Computed values

crystal	symmetry	method	minimum optical phonon frequency ω_min at the Γ point (imaginary modes negative) [1/cm]
TaHfC2	P-3m1	PBE	43.20